Within DFT-LDA, monoclinic FeCoC [#10] (↑↓↑↓ spin order) is found to have a largest spin moment on one atom of 0.658 μB and an energy relative to the parallel start of 40.98 meV per Fe atom. Within r²SCAN, orthorhombic Ti3NbMn4 [#47] (+4.5% [010]/[100] shear strain) is found to have a density of states within about 0.2 eV of the Fermi level of 0.955 states/eV per atom, an energy relative to the unstrained cell of 4.696 meV/atom and a shear stress of 2.529 GPa. Within GGA-PBEsol, rhombohedral Ba2LaTaO6 [#148] (+1.5% [1-100] uniaxial strain) is found to have an energy relative to the unstrained cell of -0.114 meV/atom and a uniaxial stress, positive in tension of 1.567 GPa. Within DD-RSH-CAM, monoclinic LiH3NBr [#4] (in the unit cell of LiH3NI) is found to have a computed band gap of 7.66 eV. Ga5N3As2 [I4/mmm] was studied in r²SCAN (remark: doubtful), where its extinction coefficient at 193 nm equals 2.282. La3Ni2S6 [I4/mmm] was studied in r²SCAN, where its density equals 4.994 g/cm³, its mean distance to the nearest neighbour equals 2.567 Å, its lattice constant a equals 4.639 Å, its lattice constant c equals 22.45 Å and its mean distance from the S site to its first shell of neighbours equals 2.571 Å. Zr2Ni4GaSb [P-3m1] was studied in HSE, where its density of states within about 0.2 eV of the Fermi level equals 0.406 states/eV per atom. Sr2GeO4 [Fddd] (+1.6% uniaxial strain along [100]) was studied in r²SCAN, where its computed smallest direct gap equals 4.199 eV. Within GGA-PBEsol, tetragonal Ir4Ru5Ni [#123] is found to have a computed band gap of 0.00 eV. PuPd3C [Pm-3m] was studied in r²SCAN, where its volume equals 16.0 Å³/atom. Within GGA-PBEsol, orthorhombic Ti5Ga3 [#65] is found to have a bulk modulus of 128 GPa. ScTiRu6B [P4/nmm] was studied in r²SCAN, where its density of states within about 0.4 eV of the Fermi level equals 1.114 states/eV per atom and its energy relative to the F-43m order equals -17.82 meV/atom.